Calculated properties

## BaAl2Si2(105) surface in I4/mmm
r2SCAN results
surface energy σ: 0.65 J m-2

## Sc3HfSi8(112) surface in Pmm2
LDA results
surface energy σ: 1.75 J m-2